First-principles data

formula  space group  method  remark  result
cubic Ir7Ni  Fm-3m, cubic  LDA  -  volume 13.5 Å³/atom
tetragonal Hg2Mg3S4Se  I-4m2, tetragonal  HSE06  -  lattice constant a 4.135 Å; lattice constant c 28.82 Å; density 4.593 g/cm³; mean distance to the nearest neighbour 2.490 Å
orthorhombic Be4HgS3Se2  Imm2, orthorhombic  PET-MAD-S 1.6 (machine-learned potential)  without LO-TO splitting  highest zone-center phonon 617 cm-1
GeSc2S4  C2/m  PBEsol  -  hole mass (harmonic mean over directions) 0.666 m_e